DFT results

Within HSE06 on r2SCAN+rVV10 geometries, an antiparallel bilayer of BN in Ab Ba stacking (stacking notation starts at the bottom, capitals mark anions) (remark: not checked against measurements; the conduction edge is a shallow state that may depend on the vacuum's width) is found to have a conduction band minimum relative to the vacuum above (at Γ) of -0.809 eV, a share of the conduction band minimum on layer 1 from the bottom of 50 % and a share of the conduction band minimum on layer 2 from the bottom of 50 %.